Calculations on the reaction RuCp2* → Ru(cyclo[CCHCHCHCH])(Cp)* + H* on Al-terminated RuAl(100) precovered with 2.5 (Cp) per nm² (cell cross-section 1.61 nm^2) with optB88-vdW//rev-vdW-DF2 (remark: the same calculation in rev-vdW-DF2 missed its lab check on clean surfaces' barriers; the saddle has no imaginary mode on a rigid slab; the barrier may be too low, as DFT didn't follow the whole path; DFT didn't follow the whole path) yield a barrier height from the adsorbed reactant to the transition state of 1.46 eV and an apparent activation barrier, referenced to the gas-phase reactant of 0.63 eV.

With rev-vdW-DF2, we obtain for the reaction N2H4* → 2 NH2* on Ru(0001) precovered with 11.8 F per nm² (1.02 nm² cell) (remark: this method missed its lab check on clean surfaces' barriers) a barrier height from the adsorbed reactant to the transition state of 1.60 eV, an E$_{TS}$ − E(separately adsorbed products) of 1.27 eV and a change in apparent activation energy relative to the clean surface, both measured from the gas phase of -0.06 eV.

Calculations on the reaction CoH(PF3)4* → CoH(PF3)3* + PF3* on Si-terminated CoSi2(111) precovered with 2.7 N(CH3)2 per nm² (1.49 nm² cell) with rev-vdW-DF2 (remark: this method missed its lab check on clean surfaces' barriers) yield a barrier height from the adsorbed reactant to the transition state of 1.35 eV, an apparent activation barrier, referenced to the gas-phase reactant of 0.54 eV and a change in apparent activation energy relative to the clean surface, both measured from the gas phase of -0.55 eV.

With optB88-vdW//rev-vdW-DF2, we obtain for the Si$_{2}$Cl$_{6}$* → SiCl$_{2}$SiCl$_{3}$* + Cl* step on Si-terminated TaSi$_{2}$(10$\bar{1}$2) at a CH$_{3}$O precoverage of 6.5 nm⁻² (cell cross-section 1.53 nm^2) (remark: the same calculation in rev-vdW-DF2 missed its lab check on clean surfaces' barriers; the surface itself rearranges; the barrier may be too low, as DFT didn't follow the whole path) a barrier height from the adsorbed reactant to the transition state of 1.14 eV and an apparent activation barrier, referenced to the gas-phase reactant of 0.56 eV.

Calculations on the reaction Al(iPr-amd)(C2H5)* → Al(C2H5)* + iPr-amd* on Al/Cu-terminated θ-CuAl2(101) (iPr-amd: N,N'-diisopropylacetamidinate) with r2SCAN+rVV10//rev-vdW-DF2 (remark: the same calculation in rev-vdW-DF2 missed its lab check; a much lower path may exist; DFT didn't follow the whole path) yield a barrier height from the adsorbed reactant to the transition state of 1.45 eV.

With r2SCAN+rVV10//rev-vdW-DF2, we obtain for HCl(ads) → Cl(ads) + H(ads) on Al/Rh-terminated RhAl(110) with a preadsorbed P coverage of 7.9 nm⁻² (cell cross-section 1.01 nm^2) (remark: the same calculation in rev-vdW-DF2 missed its lab check on clean surfaces' barriers; the layer has a lower arrangement that the search missed; the surface itself rearranges; the search may have missed a lower arrangement of the layer) a barrier height from the adsorbed reactant to the transition state of 0.03 eV and an apparent activation barrier, referenced to the gas-phase reactant of -0.38 eV.

With optB88-vdW//rev-vdW-DF2, we obtain for SiH$_{3}$N(CH$_{3}$)$_{2}$(ads) → SiH$_{2}$N(CH$_{3}$)$_{2}$(ads) + H(ads) on tetragonal MoSi$_{2}$(110) (Mo/Si termination) (remark: the same calculation in rev-vdW-DF2 missed its lab check) a barrier height from the adsorbed reactant to the transition state of 0.22 eV and an apparent activation barrier, referenced to the gas-phase reactant of -1.49 eV.

Calculations on CH$_{3}$CH$_{2}$I(ads) → C$_{2}$H$_{5}$(ads) + I(ads) on Ir(111) with 1.9 nm⁻² of preadsorbed hexafluoroacetylacetonate (1.61 nm² cell, hfac: hexafluoroacetylacetonate) with RPBE//rev-vdW-DF2 (remark: further bonds break past the saddle; the reactant is unbound in this method, so this means little) yield a barrier height from the adsorbed reactant to the transition state of 0.20 eV.

With rev-vdW-DF2, we obtain for the reaction Ti(N(CH3)2)Cl2* → Ti(N(CH3)2)Cl* + Cl* on Si/Ti-terminated Ti5Si3(0001) (remark: this method missed its lab check; the program warned about an electronic state) a barrier height from the adsorbed reactant to the transition state of 0.41 eV.

With rev-vdW-DF2, we obtain for the reaction SiH2Cl* → SiHCl* + H* on Si/Ti-terminated C54-TiSi2(131) (axes a < b < c) (remark: this method missed its lab check) a barrier height from the adsorbed reactant to the transition state of 0.35 eV.

With rev-vdW-DF2, we obtain for loss of the CH$_{3}$CH(CH$_{3}$)NCHCHNC(CH$_{3}$)CH$_{3}$ ligand from Ni(CH$_{3}$CH(CH$_{3}$)NCHCHNC(CH$_{3}$)CH$_{3}$)* to the Ni(111) surface, leaving Ni* (remark: this method missed its lab check; DFT didn't follow the whole path) a barrier height from the adsorbed reactant to the transition state of 0.75 eV.

With rev-vdW-DF2, we obtain for the reaction Hf(NH3)Cp2Cl* → HfCp2Cl* + NH3* on Hf/N-terminated HfN(100) (remark: this method missed its lab check) a barrier height from the adsorbed reactant to the transition state of 0.50 eV.

With RPBE//rev-vdW-DF2, we obtain for *AlClI → *AlCl + *I on Ni$_{2}$Al$_{3}$(10$\bar{1}$1) (Al-terminated) a barrier height from the adsorbed reactant to the transition state of 0.16 eV.

With rev-vdW-DF2, we obtain for the surface reaction HCOOH(ads) → HCO(ads) + OH(ads) on N(CH$_{3}$)$_{2}$-covered Mo(321) (3.6 N(CH$_{3}$)$_{2}$ per nm²) (cell cross-section 1.11 nm^2) (remark: this method missed its lab check on clean surfaces' barriers; only an estimate, as no saddle converged) a barrier height from the adsorbed reactant to the transition state of 0.13 eV, an E$_{TS}$ − E(separately adsorbed products) of 1.80 eV and a change in apparent activation energy relative to the clean surface, both measured from the gas phase of 0.17 eV.

Calculations on the decomposition of surface-bound CF$_{2}$ to surface-bound CF and fluorine adatom on Pt(111) with optB88-vdW//rev-vdW-DF2 (remark: the same calculation in rev-vdW-DF2 missed its lab check) yield a barrier height from the adsorbed reactant to the transition state of 0.77 eV.

Calculations on the reaction Zr(N(CH3)2)3(Cp)* → Zr(CH3NCH2)(N(CH3)2)2(Cp)* + H* on Al-terminated D023-ZrAl3(110) with r2SCAN+rVV10//rev-vdW-DF2 (remark: the same calculation in rev-vdW-DF2 missed its lab check) yield a barrier height from the adsorbed reactant to the transition state of 0.76 eV and an apparent activation barrier, referenced to the gas-phase reactant of -1.07 eV.